First-principles data

Crystal & Symmetry & System & Theory & Result \\
\hline
GaCrTeO6 & P42nm & - & r2SCAN+U and HSE06 & static permittivity 10.9 \\
antifluorite dipotassium sulfide & - & electron transport & HSE06 + spin-orbit coupling & Seebeck coefficient at 600 K (doping 1e+18 per cm³) -456 μV/K; Seebeck coefficient at 600 K (doping 1e+19 per cm³) -262 μV/K; Seebeck coefficient at 600 K (doping 1e+20 per cm³) -99 μV/K \\